amorphous InGaZnO4 (cooled at 270 K/ps), Zn atom (bonded to 4 O; 4.00 Å from the defect) at interstitial H (charge -1; as H on metal; nearest metals Ga at 1.6 Å, Zn at 2.3 Å, Zn at 2.5 Å, In at 3.1 Å and Ga at 3.1 Å)
functional: r2SCAN
remark: such values missed their lab check; a learned potential made the glass; usually not the lowest form at this charge
QCC C_Q for Zn-67: -19.2 MHz
electric field gradient asymmetry parameter: 0.64